{"formula": "tungsten disulfide (0001) on top of niobium pentoxide (100)", "xc": "r2SCAN+rVV10 with HSE06 band edges", "valence band offset E_v(WS2) − E_v(Nb2O5) [eV]": 2.97, "conduction band offset E_c(WS2) − E_c(Nb2O5) [eV]": 0.37}
{"formula": "interface between scandium trialuminide (111) and corundum-type alumina (01−12)", "xc": "r2SCAN+rVV10", "remark": "this method failed a lab check: a work of adhesion's change between two substrates", "work of separation [J/m^2]": 1.25, "adhesion work (no more than twice the surface energy of the metal) [J/m^2]": 1.25, "contact angle θ [degrees]": 100}
{"formula": "PdCoO2 (01-12)/copper scandium oxide (10-10)", "xc": "r2SCAN+rVV10 with HSE06 band edges", "remark": "this method failed a lab check: a barrier's change between two metals on one substrate", "Schottky barrier height for electrons [eV]": 2.19, "Schottky barrier height for holes [eV]": 1.46}
{"formula": "film of LSO (20-1) on calcium bromide (010)", "xc": "r2SCAN+rVV10", "work of separation [J/m^2]": 1.01, "minimum atom–atom distance between film and substrate [angstrom]": 2.19, "interface dipole potential [eV]": -1.42}
{"formula": "interface of GaAsSb (25% Sb) with InAlAs (50% In) grown on GaAs0.625Sb0.375(110)", "xc": "HSE06 + spin-orbit coupling", "conduction band offset E_c(In0.5Al0.5As) − E_c(GaAs0.75Sb0.25) [eV]": 0.286, "valence band offset E_v(GaAs0.75Sb0.25) − E_v(In0.5Al0.5As) [eV]": 0.501, "calculated E_g(GaAs0.75Sb0.25) [eV]": 0.694, "calculated E_g(In0.5Al0.5As) [eV]": 1.482}
{"formula": "interface between copper (001) and zinc oxide (11−20)", "xc": "r2SCAN+rVV10", "remark": "this method failed a lab check: a work of adhesion's change between two substrates", "work of separation [J/m^2]": 1.51, "adhesion work (no more than twice the surface energy of the metal) [J/m^2]": 1.51, "contact angle θ [degrees]": 105}
{"formula": "silver aluminum selenide (110) on top of InGaP2 (100) [zincblende (110)], lattice match 2", "xc": "r2SCAN+rVV10 with HSE06 band edges", "remark": "this method missed its lab check", "valence band offset E_v(AgAlSe2) − E_v(InGaP2) [eV]": -0.63, "conduction band offset E_c(AgAlSe2) − E_c(InGaP2) [eV]": -0.10}
{"formula": "interface of Sr0.5Pb0.5ZrO3 with BaSn0.5Ti0.5O3 grown on PbZrO3(001)", "xc": "a dielectric-dependent hybrid + spin-orbit coupling", "valence band offset E_v(Sr0.5Pb0.5ZrO3) − E_v(BaSn0.5Ti0.5O3) [eV]": 0.815, "calculated E_g(Sr0.5Pb0.5ZrO3) [eV]": 4.336, "calculated E_g(BaSn0.5Ti0.5O3) [eV]": 4.548}